First-principles data

| crystal | symmetry | functional | remark | magnetic moment [Bohr magnetons per atom] |
|---|---|---|---|---|
| tetragonal TmBi2O4Br | P4/mmm, No. 123 | r2SCAN | 4f moments left out | 0.00 |
| triclinic Ni7RhGe8 | P-1, No. 2 | r2SCAN | - | 0.00 |
| monoclinic Ti2P5O16 | P2/c, No. 13 | r2SCAN | the magnetic order is undecided | 0.04 |
| orthorhombic La2NiGaSi2 | Pmm2, No. 25 | r2SCAN | - | 0.00 |
| trigonal ScMg2Rh3 | P-3m1, No. 164 | r2SCAN | - | 0.00 |
| PbB4O7 | Pmn21 | HSE06 | - | 0.00 |
| orthorhombic CrRh5 | Cmmm, No. 65 | r2SCAN | - | 0.16 |
| rhombohedral MgCrTi(PO4)3 | R3c, No. 161 | r2SCAN+U | the magnetic order is undecided | 0.17 |
| ilmenite-type MgMnO3 | - | HSE06 | - | 0.00 |
| hexagonal Ta6Ga5 | P63/mmc, No. 194 | r2SCAN | - | 0.00 |
| monoclinic ZrTiTe4 | P2/m, No. 10 | rev-vdW-DF2 | - | 0.00 |
| wolframite-type manganese(II) molybdate | - | r2SCAN+U | - | 0.00 |
| monoclinic Co(C5H3ON4)(N3)·H2O | P21/c, No. 14 | r2SCAN+rVV10 | the magnetic order is undecided | 0.15 |
| monoclinic U2Re | C2/m, No. 12 | r2SCAN | - | 0.00 |
| orthorhombic Zr3WN6 | Iba2, No. 45 | r2SCANh | - | 0.00 |
| hexagonal KLiS | P63/mmc, No. 194 | r2SCAN | - | 0.00 |